tetragonal Eu2Os3Tl10 [P4/mbm] by PBE+U → unit cell dimension a 10.42 Å, lattice constant c 6.784 Å
orthorhombic K3MgFe2F9 [Cmmm] by PBE+U → unit cell dimension a 5.780 Å, lattice parameter b 5.904 Å, lattice constant c 12.52 Å